Simulation summary

short-circuited Mo(110)/Hf0.5Zr0.5O2(001)/Mo(110) capacitor with a polar Pca2_1 film, 8 cation planes thick, ordered alloy, bcc Mo strained to fit the film, abrupt single-domain model, polarization counted from cubic fluorite, with Sc in place of all the outermost cations and 1/2 O removed for each outermost cation at its top interface, polarized toward the top interface by r²SCAN+rVV10 (remark: the same calculation in HSE06 missed its lab check; the film became distorted at an interface) → electron Schottky barrier height with polarization pointing away from the interface 1.49 eV, electron barrier height for polarization directed toward the interface 0.80 eV, hole barrier Φh at the interface with negative bound polarization charge 3.10 eV, depth of the valence-band maximum below the electrode Fermi level (P toward the interface) 3.79 eV
shorted Al0.86B0.14N thin-film capacitor (wurtzite structure, (0001) orientation) with WN(0001) electrodes terminated by tungsten, 8 cation planes thick, ordered alloy with zigzag chains of the rarer cation, NiAs-type WN strained to fit the film, single domain by RPBE on r²SCAN+rVV10 geometries (remark: the same calculation in HSE06 missed its lab check; the electrode is strained by up to 5.5%; an interface reacted) → electron Schottky barrier height with polarization pointing away from the interface 1.88 eV, electron barrier height for polarization directed toward the interface 2.19 eV, hole barrier Φh at the interface with negative bound polarization charge 2.66 eV, depth of the valence-band maximum below the electrode Fermi level (P toward the interface) 2.35 eV
shorted metal/AlN/metal structure ((0001)-oriented wurtzite film, Ru(0001) electrodes), 8 cation planes thick, hcp Ru strained to fit the film, abrupt single-domain model, with 1/3 H added for each outermost cation at its top interface, polarized toward the top interface by LDA on r²SCAN+rVV10 geometries (remark: the same calculation in HSE06 missed its lab check) → electron Schottky barrier height with polarization pointing away from the interface 2.59 eV, electron barrier height for polarization directed toward the interface 2.70 eV, hole barrier Φh at the interface with negative bound polarization charge 1.74 eV, depth of the valence-band maximum below the electrode Fermi level (P toward the interface) 1.62 eV
Pca2_1 Hf0.5Zr0.5O2(001) ferroelectric capacitor with Si-terminated CoSi2(001) electrodes under short-circuit boundary conditions, 8 cation planes thick, ordered alloy, fluorite-type CoSi2 strained to fit the film, abrupt single-domain model, polarization counted from cubic fluorite, with 1/2 O added and 1/2 H added for each outermost cation at its top interface, polarized toward the top interface by TASK on r²SCAN+rVV10 geometries (remark: the same calculation in HSE06 missed its lab check; the electrode is strained by up to 5.1%; an electrode reconstructed; electrons in the film probably pin an interface's barrier) → electron Schottky barrier height with polarization pointing away from the interface 1.72 eV, electron barrier height for polarization directed toward the interface 0.48 eV, hole barrier Φh at the interface with negative bound polarization charge 3.59 eV, depth of the valence-band maximum below the electrode Fermi level (P toward the interface) 4.83 eV
a shorted capacitor of wurtzite Zn0.67Mg0.33O (0001) between N-ended VN(111) electrodes, 8 cation planes thick, ordered alloy with zigzag chains of the rarer cation, rock-salt VN strained to fit the film, abrupt single-domain model by RPBE on r²SCAN+rVV10 geometries (remark: the same calculation in HSE06 missed its lab check; an electrode reconstructed; a band edge may be pinned at the Fermi level) → electron Schottky barrier height with polarization pointing away from the interface 0.25 eV, electron barrier height for polarization directed toward the interface 0.65 eV, hole barrier Φh at the interface with negative bound polarization charge 1.58 eV, depth of the valence-band maximum below the electrode Fermi level (P toward the interface) 1.18 eV
orthorhombic (Pca2_1) ZrO2(001) ferroelectric capacitor with Ti-terminated TiN(111) electrodes at zero bias, 8 cation planes thick, rock-salt TiN strained to fit the film, abrupt single-domain model, polarization counted from cubic fluorite, with 1/2 O added and 1/2 H added for each outermost cation at its top interface, polarized toward the top interface by LDA on r²SCAN+rVV10 geometries (remark: the same calculation in HSE06 missed its lab check) → electron Schottky barrier height with polarization pointing away from the interface 0.70 eV, electron barrier height for polarization directed toward the interface 0.58 eV, hole barrier Φh at the interface with negative bound polarization charge 3.15 eV, depth of the valence-band maximum below the electrode Fermi level (P toward the interface) 3.27 eV
MFM capacitor at 0 V (ferroelectric: Pca21 ZrO2 (111), both electrodes: Au (111)), 6 cation planes thick, fcc Au strained to fit the film, abrupt single-domain model, polarization counted from cubic fluorite by LDA on r²SCAN+rVV10 geometries (remark: the same calculation in HSE06 missed its lab check; the electrode is strained by up to 6.8%; an electrode reconstructed) → electron Schottky barrier height with polarization pointing away from the interface 1.85 eV, electron barrier height for polarization directed toward the interface 1.57 eV, hole barrier Φh at the interface with negative bound polarization charge 1.96 eV, depth of the valence-band maximum below the electrode Fermi level (P toward the interface) 2.24 eV
shorted wurtzite-Al0.67Sc0.33N (0001) capacitor with Pt(111) as the lower and W(110) as the upper electrode, 8 cation planes thick, ordered alloy with zigzag chains of the rarer cation, fcc Pt and bcc W strained to fit the film, abrupt single-domain model, polarized toward the top interface by r²SCAN+rVV10 (remark: the same calculation in HSE06 missed its lab check; an electrode reconstructed) → electron Schottky barrier height with polarization pointing away from the interface 1.81 eV, electron barrier height for polarization directed toward the interface 1.44 eV, hole barrier Φh at the interface with negative bound polarization charge 1.42 eV, depth of the valence-band maximum below the electrode Fermi level (P toward the interface) 1.78 eV
orthorhombic (Pca2_1) ZrO2(001) ferroelectric capacitor with N-terminated VN(111) electrodes at zero bias, 8 cation planes thick, rock-salt VN strained to fit the film, abrupt single-domain model, polarization counted from cubic fluorite by LDA on r²SCAN+rVV10 geometries (remark: the same calculation in HSE06 missed its lab check; the electrode is strained by up to 5.0%; an electrode reconstructed) → electron barrier height for polarization directed toward the interface 2.46 eV, depth of the valence-band maximum below the electrode Fermi level (P toward the interface) 1.38 eV
short-circuited W(110)/wurtzite Al0.67Sc0.33N(0001)/W(110) capacitor, 8 cation planes thick, ordered alloy with zigzag chains of the rarer cation, bcc W strained to fit the film, abrupt single-domain model, with 1/3 N removed for each outermost cation at its top interface, polarized away from the top interface by PBEsol with a finer k-mesh on r²SCAN+rVV10 geometries (remark: the same calculation in HSE06 missed its lab check) → electron Schottky barrier height with polarization pointing away from the interface 0.73 eV, electron barrier height for polarization directed toward the interface 1.20 eV, hole barrier Φh at the interface with negative bound polarization charge 2.11 eV, depth of the valence-band maximum below the electrode Fermi level (P toward the interface) 1.64 eV
SrO-terminated SrMoO3(001) top electrode / P4mm PbTiO3(001) / SrO-terminated SrRuO3(001) bottom electrode stack in short circuit, 17 cation planes thick, ending in TiO2, cubic perovskite SrRuO3 and cubic perovskite SrMoO3 strained to fit the film, abrupt single-domain model, polarized away from the top interface by HSE06 band edges on the r²SCAN+rVV10 line-up (remark: this method missed its lab check; carriers spilled into the film in r2SCAN+rVV10, so barriers and fields reflect a pinned band edge, not the interface) → electron Schottky barrier height with polarization pointing away from the interface 1.28 eV, electron barrier height for polarization directed toward the interface 0.08 eV, hole barrier Φh at the interface with negative bound polarization charge 1.60 eV, depth of the valence-band maximum below the electrode Fermi level (P toward the interface) 2.81 eV
short-circuited Ru(0001)/Hf0.5Zr0.5O2(111)/Ru(0001) capacitor with a polar Pca2_1 film, 6 cation planes thick, ordered alloy, hcp Ru strained to fit the film, abrupt single-domain model, polarization counted from cubic fluorite, with Mo in place of the metal of the electrode's first plane at its top interface, polarized toward the top interface by HSE06 band edges on the r²SCAN+rVV10 line-up (remark: this method missed its lab check) → electron Schottky barrier height with polarization pointing away from the interface 2.18 eV, electron barrier height for polarization directed toward the interface 1.71 eV, hole barrier Φh at the interface with negative bound polarization charge 3.56 eV, depth of the valence-band maximum below the electrode Fermi level (P toward the interface) 4.03 eV
short-circuited TiN(111)/Al0.67Sc0.33N(0001)/TiN(111) capacitor with a wurtzite film and Ti-terminated electrodes, 8 cation planes thick, ordered alloy with zigzag chains of the rarer cation, rock-salt TiN strained to fit the film, single domain, with Y in place of all the outermost cations at its top interface, polarized away from the top interface by HSE06 band edges on the r²SCAN+rVV10 line-up (remark: this method missed its lab check; the electrode is strained by up to 5.6%; carriers spilled into the film in r2SCAN+rVV10, so barriers and fields reflect a pinned band edge, not the interface) → electron Schottky barrier height with polarization pointing away from the interface -0.41 eV, electron barrier height for polarization directed toward the interface 2.24 eV, hole barrier Φh at the interface with negative bound polarization charge 4.85 eV, depth of the valence-band maximum below the electrode Fermi level (P toward the interface) 2.19 eV
orthorhombic (Pca2_1) Hf0.5Zr0.5O2(001) ferroelectric capacitor with O-terminated IrO2(100) electrodes at zero bias, 8 cation planes thick, ordered alloy, rutile IrO2 strained to fit the film, abrupt single-domain model, polarization counted from cubic fluorite, with 1 O added for each outermost cation at its top interface, polarized away from the top interface by spin-polarized r²SCAN+rVV10 on geometries relaxed without spin (remark: the same calculation in HSE06 missed its lab check; the film became distorted at an interface) → electron Schottky barrier height with polarization pointing away from the interface 3.87 eV, electron barrier height for polarization directed toward the interface 1.83 eV, hole barrier Φh at the interface with negative bound polarization charge 0.75 eV, depth of the valence-band maximum below the electrode Fermi level (P toward the interface) 2.80 eV
shorted capacitor of wurtzite AlN (0001) on Pt(111) and under Ti-ended TiN(111), 8 cation planes thick, fcc Pt and rock-salt TiN strained to fit the film, abrupt single-domain model, polarized toward the top interface by TASK on r²SCAN+rVV10 geometries (remark: the same calculation in HSE06 missed its lab check; an electrode reconstructed) → electron Schottky barrier height with polarization pointing away from the interface 4.36 eV, electron barrier height for polarization directed toward the interface 3.38 eV, hole barrier Φh at the interface with negative bound polarization charge 1.62 eV, depth of the valence-band maximum below the electrode Fermi level (P toward the interface) 2.61 eV
shorted MIM capacitor with a monoclinic (P21/c) Hf0.5Zr0.5O2(001) dielectric and Rh(110) electrodes, 8 cation planes thick, ordered alloy, clamped to the polar phase's lattice, twofold axis a along the polar phase's long axis, fcc Rh strained to fit the film, abrupt single-domain model by PBEsol with a finer k-mesh on r²SCAN+rVV10 geometries (remark: the same calculation in HSE06 missed its lab check) → mean electron SBH of the two contacts 1.23 eV, p-type SBH (average of both contacts) 2.55 eV